DFT results

α-cristobalite SiO2(101) with 4.9 single silanols per nm², band of the Hf-O stretch of OH bonded to Hf (mixed with the bend of OH bonded to Hf; the 2nd highest in wavenumber of 3 such; one mode per cell) at the reacting site before the step Hf-O-H* + HfCl4 → Hf-O-HfCl3* + HCl (earlier: HfCl4 binds at O-H and loses Cl as HCl, then H2O replaces the grafted group's Cl with OH, releasing HCl (three times)), 1.6 nm² cell
functional: PBEsol
remark: not checked against measurements; less sure, as it couples to atoms that were held
integrated IR absorption intensity per cell, polarised along the surface normal: 1.4 km/mol